First-principles data

Compound	Space group	Case	Theory	Pair interaction energy (negative = attractive) [eV]
Fr6Ga8Sn	Cm	close pair	r2SCAN	0.092